[r2SCAN] m-hafnium dioxide, phosphorus-on-oxygen substitution (P(O)), on the O site with 3 Hf neighbours at a mean 2.08 Å, net spin 0 μB at charge +1 and 1 μB at charge 0 (remark: it has rearranged away from the named sites; a lower electronic state was found; one charge is never the lowest (negative U); such energies were too low in their lab check): vertical photoionization energy (electron release from charge 0) = 3.72 eV
[HSE06] wurtzite GaN (P63mc), Cr on Ga's site, net spin 3 μB at charge 0 and 4 μB at charge -1 (remark: such energies were too low in their lab check): vertical photoionization energy (electron release from charge -1) = 0.92 eV, vertical emission energy if radiative (hole capture at charge -1) = 2.29 eV
[HISS] β-Si3N4 (P63/m), Sb on N's site, on the N site with 3 Si neighbours at a mean 1.74 Å, net spin 0 μB at charge -2 and 1 μB at charge -3 (remark: it has rearranged away from the named sites; one charge is never the lowest (negative U); such values missed their lab check): vertical photoionization energy (electron release from charge -3) = 1.90 eV, vertical emission energy if radiative (hole capture at charge -3) = 4.72 eV
[DD-r²SCAN] diamond cubic elemental silicon (Fd-3m), antimony–vacancy complex (Sb(Si)–V(Si)), net spin 1 μB at charge 0 and 0 μB at charge -1, in a metastable form at charge 0 (remark: the spin is unsure; may be a broken-symmetry spin state; it has rearranged away from the named sites; a lower electronic state was found; such values missed their lab check): vertical photoionization energy (electron release from charge -1) = 0.59 eV, vertical emission energy if radiative (hole capture at charge -1) = 0.55 eV
[DD-r²SCAN] HfZrO4 (Pc), vacancy of Zr, net spin 0 μB at charge 0 and 1 μB at charge -1 (remark: the same atoms are lower as another defect; a lower electronic state was found; the host also self-traps holes; such values missed their lab check): vertical photoionization energy (hole release from charge 0) = 6.03 eV
[r2SCAN] 4H-SiC (P63mc), Cl on C's site, on the hexagonal site of C, net spin 1 μB at charge 0 and 0 μB at charge -1 (remark: such energies were too low in their lab check): vertical photoionization energy (electron release from charge -1) = 0.70 eV, vertical emission energy if radiative (hole capture at charge -1) = 1.90 eV
[DD-r²SCAN] disilicon dinitride oxide (Cmc21), nitrogen vacancy (V(N)), net spin 0 μB at charge -1 and 1 μB at charge -2 (remark: such values missed their lab check): vertical photoionization energy (electron release from charge -2) = 2.01 eV, vertical emission energy if radiative (hole capture at charge -2) = 6.04 eV, vertical photoionization energy (hole release from charge -1) = 8.01 eV
[r2SCAN] bixbyite In2O3 (Ia-3), Cu on In's site, on the In site with 6 O neighbours at a mean 2.19 Å, net spin 2 μB at charge 0 and 1 μB at charge -1, in a metastable form at charge 0 (remark: such energies were too low in their lab check): vertical photoionization energy (electron release from charge -1) = 1.08 eV
[HSE06] low quartz (silicon dioxide), hydrogen at an interstitial site (H(i)), net spin 0 μB at charge +1 and 1 μB at charge 0 (remark: one charge is never the lowest (negative U); such energies were too low in their lab check): vertical photoionization energy (electron release from charge 0) = 7.56 eV, vertical emission energy if radiative (hole capture at charge 0) = 0.27 eV
[HSE06] wurtzite aluminium nitride (P63mc), hydrogen at an interstitial site (H(i)), net spin 0 μB at charge +1 and 1 μB at charge 0, in a metastable form at charge 0 (remark: one charge is never the lowest (negative U); such energies were too low in their lab check): vertical photoionization energy (electron release from charge 0) = 2.29 eV, vertical emission energy if radiative (hole capture at charge 0) = 3.31 eV
[r2SCAN] corundum (aluminium oxide), iridium-on-aluminum substitution (Ir(Al)), net spin 1 μB at charge -3 and 0 μB at charge -4 (remark: one charge is never the lowest (negative U); an unsure charge correction; such energies were too low in their lab check): vertical photoionization energy (electron release from charge -4) = 3.36 eV, vertical emission energy if radiative (hole capture at charge -4) = 3.79 eV
[r2SCAN] InGaZnO4 (P2/m), Hf on In's site next to a vacancy of O, with its cations ordered, on the In site with 6 O neighbours at a mean 2.19 Å and the O site with 1 Ga + 3 In neighbours at a mean 2.15 Å, net spin 0 μB at charge +3 and 1 μB at charge +2 (remark: one charge is never the lowest (negative U); the pair isn't bound at some charges; such energies were too low in their lab check): vertical photoionization energy (electron release from charge +2) = 1.04 eV, vertical emission energy if radiative (hole capture at charge +2) = 0.76 eV
[DD-r²SCAN] beta-Ga2O3 (C2/m), Cr on Ga's site, on the Ga site with 6 O neighbours at a mean 2.00 Å, net spin 1 μB at charge +2 and 2 μB at charge +1, in a metastable form at charge +2 (remark: may be a broken-symmetry spin state; the host also self-traps holes; such values missed their lab check): vertical photoionization energy (hole release from charge +2) = 2.33 eV
[DD-r²SCAN] hexagonal lanthanum(III) oxide, manganese-on-lanthanum substitution (Mn(La)), net spin 1 μB at charge +3 and 2 μB at charge +2 (remark: the spin is unsure; may be a broken-symmetry spin state; the host also self-traps holes; such values missed their lab check): vertical photoionization energy (hole release from charge +3) = 2.22 eV
[HSE06] monoclinic ZrO2 (P21/c), interstitial F, net spin 2 μB at charge +1 and 1 μB at charge 0, in a metastable form at charge 0 (remark: the same atoms are lower as another defect; the host also self-traps holes; such energies were too low in their lab check): vertical photoionization energy (hole release from charge +1) = 2.22 eV